| Formula | Space group | Method | Result |
|---|---|---|---|
| ordered Zr$_{0.5}$Ti$_{0.5}$B$_2$ | P6/mmm, hexagonal | r2SCAN+rVV10 | shear modulus 254 GPa; E 571 GPa |
| CaWO$_4$ | P2/c, monoclinic | derived from HSE06, and from the study of self-trapping (r2SCAN, with the carrier's self-interaction removed), with any spin-orbit correction | computed separation of the self-trapped hole level from the CBM (any SOC correction included in the gap) 2.91 eV |
| Zr$_3$SiN | Cmcm, orthorhombic | r²SCAN | D$_{calc}$ 6.31 g/cm3; energy relative to competing phases -25 meV atom⁻¹; E$_{coh}$ 6.61 eV per atom; N(E$_F$) 0.43 per eV per atom |
| MnFe3Al4 | I4/mmm | r²SCAN | RMS Fermi velocity v$_F$,rms 3.53 10⁵ m/s; ω$_p$ (E ∥ a) 3.38 eV; unscreened plasma frequency along b 3.38 eV; plasma energy along the c direction 3.25 eV |